Calculated properties

With r²SCAN, we obtain for RbCu3O2 (P-3m1) a theoretical E_gap of 1.62 eV.

With HSE06, we obtain for C22H12N2O2S (P-1) a theoretical E_gap of 1.58 eV.

Calculations on AgPdS4 (P2/c) with HSE06 yield a theoretical E_gap of 0.00 eV.

With r²SCAN, we obtain for ZnPtNiHf (I-4m2) a theoretical E_gap of 0.00 eV.

Calculations on Al4Cr3 (I4/mmm) with HSE06 yield a theoretical E_gap of 0.00 eV.

Calculations on RaFeN3 (Cmcm) with HSE06 yield a theoretical E_gap of 1.80 eV.

With r²SCAN, we obtain for In2Rh3Sc (P-3m1) a theoretical E_gap of 0.00 eV.

Calculations on magnesium hafnate (R3c) with HSE06 yield a theoretical E_gap of 6.93 eV.

Calculations on Ir2Mn2Ca3O12 (P1) with HSE06 yield a theoretical E_gap of 0.00 eV.

Calculations on Co-åkermanite (CoCa2Si2O7) with HSE06 yield a theoretical E_gap of 4.47 eV.

Calculations on C14H18Cl2CrN2 (P-1) with HSE06 yield a theoretical E_gap of 3.88 eV.

With r²SCAN, we obtain for Ga4CaLi (P-6m2) a theoretical E_gap of 0.00 eV.